Calculations on 4H-silicon carbide with GW (G₀W₀@PBEsol) yield a theoretical band gap of 3.06 eV. In experiments on SiC (P63mc), the band gap is 3.2 eV (4H, 300 K).